First-principles data

* TiNb [Pm-3m]: DFT-r2SCAN (remark: without LO-TO splitting) highest phonon wavenumber at q = 0 (without LO–TO splitting) 215 cm⁻¹
* Y4O [Pm-3m]: DFT-PBEsol (remark: without LO-TO splitting) highest phonon wavenumber at q = 0 (without LO–TO splitting) 273 cm⁻¹
* NaSnAs [R3m]: MACE-MPA-0 (machine-learned potential) (remark: without LO-TO splitting) highest phonon wavenumber at q = 0 (without LO–TO splitting) 187 cm⁻¹
* ordered GaAlTe2.5Se0.5 [Cm]: rVV10 (remark: without LO-TO splitting) highest phonon wavenumber at q = 0 (without LO–TO splitting) 271 cm⁻¹
* Ca2PtN2 [I4/mmm]: SevenNet-l3i5 (machine-learned potential) (remark: without LO-TO splitting) highest phonon wavenumber at q = 0 (without LO–TO splitting) 598 cm⁻¹
* Nb11Os [Immm], at 3 GPa: DFT-r2SCAN (remark: without LO-TO splitting) highest phonon wavenumber at q = 0 (without LO–TO splitting) 244 cm⁻¹
* hexagonal V2N: DFT-PBEsol (remark: without LO-TO splitting) highest phonon wavenumber at q = 0 (without LO–TO splitting) 690 cm⁻¹
* NaLiCdO2 [P3m1], +3% biaxial strain in the (11-20) plane, other dimensions held: r2SCAN+D4 (remark: without LO-TO splitting) highest phonon wavenumber at q = 0 (without LO–TO splitting) 493 cm⁻¹
* TaGe2 [I4/mmm]: PET-OMat-S (machine-learned potential) (remark: without LO-TO splitting) highest phonon wavenumber at q = 0 (without LO–TO splitting) 207 cm⁻¹
* Ba2Cu2Cd2S5 [C2/m]: DFT-PBEsol (remark: without LO-TO splitting) highest phonon wavenumber at q = 0 (without LO–TO splitting) 298 cm⁻¹
* ordered Sr0.5Ca0.5Al2O4 [F-43m]: rigid-ion Morse (force field) (remark: without LO-TO splitting) highest phonon wavenumber at q = 0 (without LO–TO splitting) 1003 cm⁻¹
* Ca2As2O7 [P-1]: DFT-r2SCAN (remark: without LO-TO splitting) highest phonon wavenumber at q = 0 (without LO–TO splitting) 898 cm⁻¹
* Ta2NbC3 [Immm]: MACE-MPA-0 (machine-learned potential) (remark: without LO-TO splitting) highest phonon wavenumber at q = 0 (without LO–TO splitting) 627 cm⁻¹
* orthorhombic CaGeO3 perovskite, +1% uniaxial strain along [001]: r2SCAN+D3(BJ) (remark: without LO-TO splitting) highest phonon wavenumber at q = 0 (without LO–TO splitting) 803 cm⁻¹
* Pb3SiGe4 [Amm2]: DFT-PBEsol (remark: without LO-TO splitting) highest phonon wavenumber at q = 0 (without LO–TO splitting) 300 cm⁻¹
* In5GaP6 [P-4m2]: DFT-r2SCAN (remark: without LO-TO splitting) highest phonon wavenumber at q = 0 (without LO–TO splitting) 347 cm⁻¹